Simulation summary

HSE06-D3(BJ)//r²SCAN+rVV10 run on amorphous Si3N4 with 4.3 NH2 and 4.3 NH per nm², reaction N-H* + Hf(NEtMe)4 → N-Hf(NEtMe)3* + HNEtMe (Hf(NEtMe)4 = tetrakis(ethylmethylamido)hafnium) at a full inhibitor layer of acetic acid (bound by AcOH + NH2* → C2H3O2* + NH3; 4.3 per nm²), less one molecule per cell,, 1.16 nm² cell (remark: not checked against measurements; crowded by its periodic images; its edge-sharing tetrahedra may be unusually reactive; one patch of a glass that a learned potential made; the slab has a lower form) finished: activation barrier from the adsorbed state = 1.39 eV
RPBE//r²SCAN+rVV10 run on bare tungsten(110), reaction AcOH → OAc* + H* (by O-H scission; AcOH = acetic acid), 1.13 nm² cell (remark: r2SCAN+rVV10 missed its lab check on barriers; the adsorbed molecule has a nearly broken bond) finished: activation barrier from the adsorbed state = 0.38 eV
r²SCAN+rVV10 run on clean Si(001)-(2×1) apart from the reaction site, reaction SiHCl* → SiCl* + H* (decomposition of an adsorbed fragment; the group's H moves to a surface Si atom that is two bonds from its site) bridging the two atoms of one dimer (Si and Si), 2.36 nm² cell (remark: this method missed its lab check on barriers; the path was followed in a higher electronic state) finished: forward reaction barrier, Ea,fwd = 1.00 eV, ΔE‡_rev = 1.08 eV
rev-vdW-DF2//r²SCAN+rVV10 run on otherwise H-terminated Si(110), reaction B2H6(g) → BH3* + BH3(g) (dissociative adsorption) at two bonded surface atoms (bare Ge and bare Ge), 1.25 nm² cell (remark: r2SCAN+rVV10 missed its lab check on barriers; the products lie above the transition state; the saddle covers only part of the step) finished: activation energy from the adsorbed state = 0.92 eV, transition-state energy relative to the separated reactants = 0.64 eV, max(Ej − Ei) over all states i and later states j of the reaction path, including the desorbed state = 1.35 eV
optB88-vdW//r²SCAN+rVV10 run on amorphous TiO2 film surface with an areal OH density of 4.1/nm², reaction O-H* + Mo(NtBu)2(NMe2)2 → O-Mo(NtBu)2(NMe2)* + HNMe2 (Mo(NtBu)2(NMe2)2 = bis(tert-butylimido)bis(dimethylamido)molybdenum), 1.46 nm² cell (remark: r2SCAN+rVV10 missed its lab check on barriers; a lower path may exist; one patch of a glass that a learned potential made) finished: activation barrier from the adsorbed state = 0.23 eV, transition-state energy relative to the separated reactants = -1.59 eV
optB88-vdW//r²SCAN+rVV10 run on SiO2 (amorphous, Si-CH3 surface density 4.1/nm²), reaction Ru(tmm)(CO)3 → RuC7H6O3(CH3)* (in which the surface's Si-C bond parts, with what it took from the surface in brackets; Ru(tmm)(CO)3 = tricarbonyl(trimethylenemethane)ruthenium), 1.45 nm² cell (remark: r2SCAN+rVV10 missed its lab check on barriers; may include the release of crowding strain; one patch of a glass that a learned potential made; the saddle may be that of another motion; the slab may have a lower form) finished: activation barrier from the adsorbed state = 3.48 eV, transition-state energy relative to the separated reactants = 2.77 eV
r²SCAN+rVV10 run on Ge(110) capped by a monolayer of H, one on each topmost Ge, etch step (*Ge)GeF3 + HF(g) + NH3(g) → *GeH + GeF4(g) + NH3(g) (HF breaking the last Ge-Ge back bond, with NH3 as the proton's relay; once the site has reacted with 2 HF), 1.36 nm² cell (remark: this method missed its lab check on barriers; a higher saddle may lie on the way; a lower path may exist; the saddle covers only a later part of the step) finished: activation energy from the adsorbed state = 0.72 eV, transition-state energy relative to the separated reactants = -0.34 eV
rev-vdW-DF2//r²SCAN+rVV10 run on bare TiN(100), reaction [C2H6N]* + MoCp2H2 → H* + [C2H6N]MoH(C5H5)2 (MoCp2H2 = bis(cyclopentadienyl)dihydridomolybdenum) at a full inhibitor layer of bis(dimethylamino)dimethylsilane (bound by SiMe2(NMe2)2 → SiC4H12N* + C2H6N*; 1.1 per nm²), 1.78 nm² cell (remark: not checked against measurements; from a constrained structure, not a true saddle; its electronic state is in doubt; the true top may be higher) finished: activation barrier from the adsorbed state = 2.93 eV
ωB97M-V//r²SCAN+rVV10 run on 4H-polytype SiC(11-20) covered by H, reaction SiH2(g) + H* → SiH3* (insertion in a surface bond) at a surface Si atom, 1.07 nm² cell (remark: not checked against measurements) finished: activation energy from the adsorbed state = 0.17 eV, ΔE‡_rev = 1.68 eV
r²SCAN+rVV10 run on hydroxylated α-Al2O3(0001), with 15.3 bridging OH per nm², reaction O-AlCl2* + H2O → O-AlCl(OH)* + HCl (co-reactant's ligand exchange; following O-H* + AlCl3 → O-AlCl2* + HCl; the grafted Al is bonded to one O and two OH of the surface), 1.37 nm² cell (remark: this method missed its lab check on barriers; a lower path may exist; the products lie above the transition state; the saddle covers only part of the step) finished: activation energy from the adsorbed state = 0.35 eV, transition-state energy relative to the separated reactants = -0.43 eV, max(Ej − Ei) over all states i and later states j of the reaction path, including the desorbed state = 1.00 eV
RPBE//r²SCAN+rVV10 run on bare molybdenum(110), reaction SiMe3Cl → C3H8ClSi* + H* (by C-H scission; SiMe3Cl = chlorotrimethylsilane), 1.12 nm² cell (remark: r2SCAN+rVV10 missed its lab check on barriers) finished: activation barrier from the adsorbed state = 0.94 eV, transition-state energy relative to the separated reactants = 1.14 eV
rev-vdW-DF2//r²SCAN+rVV10 run on Cu2O(100) with 5.6 bridging OH per nm² (a model of copper's native oxide), reaction O-H* + HfCp(OMe)3 → O-Hf(C5H5)(OMe)2* + MeOH (HfCp(OMe)3 = (cyclopentadienyl)trimethoxohafnium), 1.43 nm² cell (remark: r2SCAN+rVV10 missed its lab check on barriers) finished: activation barrier from the adsorbed state = 0.16 eV, transition-state energy relative to the separated reactants = -0.76 eV